Calculations on the Au_Si–Li_i pair in diamond cubic Si (charge -2, atom: Au with 4 Si at 2.33 to 2.40 Å and 1 Li at 2.40 Å, part of the defect) with r2SCAN ΔSCF (remark: such values missed their lab check, which had only other elements; the reference defect: the ground state's spin is unsure; one k-point can split like atoms by about 0.3 eV; the frozen core may make Au's shifts too large; less sure, as charge may have moved towards the hole) yield an Au 4f core-level binding energy shift relative to substitutional Au on the Si site in charge state -1 of -0.88 eV and an Au 4f XPS shift due to final-state effects (referenced to gold substituting for silicon in the -1 charge state) of 0.02 eV.